- BeNa2GeSeS3 (#1): DFT (PBEsol) static dielectric constant κ 10